Calculations on Pt₅Rh₂Mo₂ (#12) with HSE12s yield an average DOS within approximately ±0.2 eV of the Fermi level of 0.633 states/eV per atom. With rev-vdW-DF2, we obtain for a neutral Se-on-Pt antisite (SePt) in a sheet of PtSnHfSe₆ (36-atom host supercell) an EA of 5.20 eV. Calculations on VTa₃N₄ (#187) with DFT (PBEsol) yield a frequency of the lowest Γ-point optical mode (negative values denote imaginary frequencies) of 106.5 cm⁻¹. With r2SCAN meta-GGA, we obtain for ordered Mg₀.₂₅Cd₀.₇₅S₀.₂₅Se₀.₇₅ (#6) a computed largest Eg near the Fermi energy of 1.673 eV and a computed occupied-unoccupied gap of 1.673 eV.